DFT results

Q: What does r2SCAN+rVV10 give for rutile TiO2 with 2 Y for Ti and 1 O vacancy in 8 formula units (lowest arrangement found, (001) film at -2% biaxial strain, space group Imm2, the ideal rutile cell's axes a ≤ b) (remark: not checked against measurements; undoped rutile TiO2 comes out much too soft; includes local shifts around the defects)?
A: The mean polar displacement Δ_Ti along a is 0.082 angstrom, the avg. Ti polar shift ∥ b is 0.082 angstrom, the site-averaged Ti polar displacement δ<sub>c</sub> is 0.000 angstrom and the ionic polarisation (point-charge model, formal valences) is 12.0 μC cm⁻².

Q: What does PBE0-D3(BJ)/SMD//B3LYP-D4 give for the reaction H<sub>3</sub>PO<sub>4</sub> + SiH<sub>2</sub>(GeH<sub>3</sub>)<sub>2</sub> → P(O)(OH)<sub>2</sub>(OSiH<sub>2</sub>GeH<sub>3</sub>) + GeH<sub>4</sub> in aqueous solution (1 mol dm⁻³ in pure water, undissociated forms, no explicit solvent) (remark: checked against only a few measurements)?
A: The reaction free energy at 25 °C is -39.0 kJ/mol.

Task: estimate the RPBE-D3//r2SCAN+rVV10 result for Zr(NMe2)4 adsorbed on fluorinated β-Ga2O3(010), with 2.9 terminal F and 8.7 bridging F per nm² (molecularly adsorbed at 0.73 per nm²) (remark: not checked against measurements; the surface is metastable, as it has a lower form; a bond of the surface opens).
Answer: E<sub>ad</sub> (negative values indicate attraction to the surface) -3.19 eV

Q: What does DFT (r2SCAN) give for Ge (Fd-3m) with Tl on 3.12% of the Ge sites (1.4×10²¹ cm⁻³) (periodic array of neutral dopants, at the undoped r2SCAN lattice, no spin-orbit coupling, conduction band edge taken at L) (remark: the same calculation in HSE06 missed its lab check)?
A: The upward shift of the absorption onset energy is 0.727 eV, the m*<sub>h</sub>,opt is 0.315 m0 and the unscreened plasma frequency is 2.45 eV.

Task: estimate the r2SCAN+rVV10 result for monoclinic ZrO<sub>2</sub>, space group P21/c, doped with magnesium (3.12% of cation sites) and containing 1.56% compensating oxygen vacancies (coherent with the (001) plane of the polar phase at +1% biaxial strain, in its own most stable orientation, one SQS supercell (Zr<sub>31</sub>MgO<sub>63</sub>)) (remark: not checked against measurements).
Answer: energy difference from the polar Pca2_1 film, E − E<sub>film</sub>(Pca2_1) -31.9 meV per formula unit

Q: What does rev-vdW-DF2 give for beta-ZrSi [Cmcm] (remark: not checked against measurements)?
A: The free energy of formation at 200 °C from harmonic phonons is -0.907 eV/atom, the free energy of formation at 300 °C from harmonic phonons is -0.902 eV/atom and the free energy of formation at 400 °C from harmonic phonons is -0.896 eV/atom.

Q: What does transition-state theory on r2SCAN+rVV10 give for the reaction GeH2(g) + Cl* → GeH2Cl* (insertion in a surface bond) at a surface Si atom that is rebonded to a step on Cl-covered Si(001)-2×1 with rebonded SB steps (A = 4.73 nm² per surface cell) (remark: not checked against measurements)?
A: The log10 r (r in s⁻¹ per free site), from the gas phase at 1 Torr and 400 °C is 1.9, the log10 r (r in s⁻¹ per free site), from the gas phase at 1 Torr and 600 °C is 2.0, the log10 r (r in s⁻¹ per free site), from the gas phase at 1 Torr and 800 °C is 2.1, the log10 r (r in s⁻¹ per free site), from the gas phase at 1 Torr and 1000 °C is 2.2, the log10(k/s⁻¹) from the adsorbed state at 400 °C is 4.4 and the log10(k/s⁻¹) from the adsorbed state at 600 °C is 6.4.

Task: estimate the r2SCAN+rVV10 result for a 3-atom W cluster on Cu(100) (lowest form found, unreacted with the surface) (remark: this method missed its lab check).
Answer: cluster binding energy per atom vs. separated adatoms on the surface (positive = bound) 2.00 eV, ΔE for detaching one adatom to infinite separation on the surface 2.97 eV, per-atom energy with the bulk metal as zero 2.82 eV and mean adsorption energy per atom relative to free atoms (positive = exothermic) 5.53 eV

Q: What does r2SCAN-D4//ωB97X-D3(BJ) give for the gas-phase dissociative ionization e⁻ + Ti(OEt)2 → Ti(OEt)⁺ + OEt + 2 e⁻ (remark: not checked against measurements; a structure keeps a stray imaginary mode)?
A: The thermochemical onset at 0 K is 10.76 eV.

Q: What does ωB97M-V//ωB97X-D3(BJ) give for gaseous Ga(SiH3) (name: (silyl)gallium)?
A: The E(cation, optimized) − E(cation, neutral geometry) is -0.32 eV and the negative-ion energy change on relaxing from the neutral's geometry is -0.08 eV.

Task: estimate the LAK on r2SCAN geometries result for an H atom (of a hydroxyl; nearest O at 0.977 and 2.00 Å; its O has In at 2.18 Å (which has 5 O), In at 2.30 Å (5 O), In at 2.35 Å (6 O)) at interstitial H (charge +1; as a hydroxyl; nearest metals In at 2.6 Å, In at 2.6 Å, In at 2.7 Å, Ga at 2.8 Å and Ga at 2.8 Å) in reduced-density amorphous InGaZnO<sub>4</sub> (ρ = 5.53 g cm⁻³) (remark: such values missed their lab check, which had only other elements; a learned potential made the glass; includes a lasting rearrangement of the glass).
Answer: nuclear quadrupole coupling constant C_Q of ²H 0.256 MHz and asymmetry parameter of the nuclear quadrupole interaction 0.06

Q: What does ωB97X-D3(BJ) give for the reactant complex of the gas-phase reaction Ru(EtCp)(dmpd) + C6H5OH → Ru(OC6H5)(dmpd) + EtCpH (singlet; second reactant: a molecular model of a phenolic hydroxyl; surface modeled: an oxidised carbon mask, or a resist; EtCpH: 1-ethylcyclopentadiene, dmpd: 2,4-dimethylpentadienyl)?
A: The scissile Ru–C bond distance is 2.18 angstrom, the MBO of the Ru–C bond that breaks in the reaction is 2.25, the scissile H–O bond distance is 0.98 angstrom, the MBO of the H–O bond that breaks in the reaction is 0.89, the r(Ru–O) for the bond made in the reaction is 3.55 angstrom and the Ru–O Mayer BO (bond made in the reaction) is 0.00.

Q: What does DD-RSH-CAM give for Al-site Sn in AlSb (aluminum antimonide) (remark: a lower state may be missing; a further charge may be stable; this method missed its lab check)?
A: The highest stable defect charge state is 1 e and the lowest stable net charge is -1 e.

Task: estimate the rev-vdW-DF2 on r2SCAN+rVV10 geometries result for one Ti atom on free-standing pristine monolayer 1H-MoTe2 (remark: not checked against measurements; a trap on the path costs more to leave; assumes that the spin changes freely).
Answer: energy barrier for passing through the monolayer from the landing site 0.37 eV

Task: estimate the PBE0-D3(BJ)//ωB97X-D3(BJ) result for bond scission in a free AsH(CF<sub>3</sub>) molecule to form AsH and CF<sub>3</sub> (remark: not checked against measurements).
Answer: ΔE<sub>diss</sub>(0 K) 2.44 eV

Q: What does r2SCAN-D4/SMD//B3LYP-D4 give for Si–Ge bond cleavage in SiHF<sub>2</sub>-GeH<sub>3</sub> (a cluster model of SiGe) by F⁻ in aqueous solution (with 3 extra explicit water molecules and 1 M etchant, via an associative route) (remark: this method missed its lab check)?
A: The ΔG of the reactant complex vs. separated reactants (25 °C) is 39.8 kJ/mol, the free-energy difference at 25 °C (first intermediate, an adduct, minus separated reactants) is -13.9 kJ/mol, the free energy of intermediate 2 (an adduct) with respect to the isolated reactants at 25 °C is 14.4 kJ/mol, the ΔG‡ for Si-Ge bond cleavage via TS3 measured from the separated reactants at 25 °C is 26.7 kJ/mol, the ΔG(INT3) vs. separated reactants (bond broken, new group on the center, 25 °C) is 0.4 kJ/mol and the G(product complex) − G(separated reactants) at 25 °C is -114.2 kJ/mol.

Task: estimate the DFT (r2SCAN) result for Th at the Σ5 (001) twist boundary in face-centred cubic Ir (replacing Ir at the most compressed boundary site, coverage of one solute atom per 0.74 nm²) (remark: this method missed its lab check).
Answer: impurity segregation energy with respect to the substitutional position in bulk Ir (negative = attractive) 0.02 eV

Task: estimate the optB88-vdW//rev-vdW-DF2 result for the elementary step SiCl(CH<sub>3</sub>)<sub>3</sub>* + * → Si(CH<sub>3</sub>)<sub>3</sub>* + Cl* on Co(0001) (remark: the same calculation in rev-vdW-DF2 missed its lab check).
Answer: energy barrier for the surface reaction from the adsorbed initial state 0.70 eV and transition-state energy relative to the gas-phase reactant 0.04 eV

Q: What does r2SCAN+rVV10 give for In-doped wurtzite Al<sub>0.83</sub>Sc<sub>0.17</sub>N with In on 4.17% of cation sites (stress-free, single Al<sub>38</sub>Sc<sub>8</sub>In<sub>2</sub>N<sub>48</sub> special quasirandom structure, collective polarization reversal through the hexagonal-BN-like intermediate)?
A: The average volume per cation in the transition-state structure is 21.13 Å^3, the c/a ratio at the saddle point is 1.283 and the calculated band gap (at the transition state) is 2.66 eV.

Task: estimate the rev-vdW-DF2 result for Al(C<sub>2</sub>H<sub>5</sub>)Cl* on Al-terminated RuAl(100).
Answer: shortest adsorbate-to-substrate Al–Ru bond distance 2.43 angstrom, shortest bond from adsorbate Al to surface Al 2.81 angstrom, shortest adsorbate-to-substrate Cl–Al bond distance 2.46 angstrom, Al–C bond distance in the adsorbate 1.98 angstrom, max. C-H bond length (adsorbate) 1.11 angstrom and C–C bond distance in the adsorbate 1.54 angstrom

Task: estimate the rev-vdW-DF2 result for N,N'-dimethylacetamidinate (Me-amd) dissociation Al(Me-amd)Cl2* → AlCl2* + Me-amd* on Al/Sc-terminated Al3Sc(111) (Me-amd: N,N'-dimethylacetamidinate) (remark: this method puts whole depositions too far uphill; a pose with a barely broken bond is lower).
Answer: ΔE of reaction with adsorbates at infinite separation -0.08 eV

Task: estimate the scalar-relativistic CCSD(T) result for an isolated pair of neutral Br and Nb atoms (lowest electronic state found, relative to the separate atoms) (remark: not checked against measurements).
Answer: interaction energy at a separation of 1.5 Å 20.15 eV, interaction energy at a separation of 1.6 Å 11.76 eV, interaction energy at a separation of 2 Å -1.744 eV and interaction energy at a separation of 2.2 Å -3.513 eV

Q: What does rev-vdW-DF2 give for the reaction Ti(HBr)(NH2)Br* → Ti(NH2)Br* + HBr* on N/Ti-terminated TiN(100) (remark: this method missed its lab check; freeing the products takes more than this barrier; a reactant or product has no intact minimum)?
A: The energy barrier for the surface reaction from the adsorbed initial state is 0.12 eV.

Q: What does DD-PBE0 on HSE06 geometries give for Hf-site As in monoclinic hafnium oxide [P2<sub>1</sub>/c, monoclinic] (charge -2, spin 1/2, about C1 symmetry, nucleus: O with 2 Hf at 1.96 to 1.97 Å, 2.6 Å from the atom with the most spin) (remark: this charge is never the stable one)?
A: The isotropic ¹⁷O hyperfine constant A<sub>iso</sub> is -31.0 MHz, the b(¹⁷O) in A∥ = a + 2b is -4.98 MHz, the ¹⁷O quadrupolar coupling constant C<sub>Q</sub> is 0.96 MHz and the Voronoi spin population of the atom is 0.042 electrons.